Calculated properties

MgTe (space group F-43m), Sc on Mg's site
functional: r²SCAN+rVV10 with HSE06 band edges
emission bandwidth at room temperature for hole capture by a center of charge 0: 0.31 eV

Ag<sub>2</sub>CoF<sub>6</sub> (space group P4<sub>2</sub>/mnm, tetragonal)
functional: r²SCAN+U
saturation magnetisation μ_0M_s: 0.28 T
spin polarisation P(E<sub>F</sub>): 100 %

BaMn<sub>3</sub>(P<sub>2</sub>O<sub>7</sub>)<sub>2</sub> (space group P2<sub>1</sub>/c, monoclinic), (100) surface, outermost layer half a layer of MnO<sub>2</sub>, subsurface O
functional: r²SCAN+U
empty surface state depth below E<sub>C</sub>: 0.38 eV
directionally averaged tensile surface stress: -0.5 N/m

BaYCuTe<sub>3</sub> (space group Cmcm, orthorhombic), substitutional magnesium impurity at the yttrium site
functional: DFT-HSE06
charge-state transition level (0/-) referenced to the VBM: 0.02 eV
charge-state transition level (0/-) under the CBM: 1.14 eV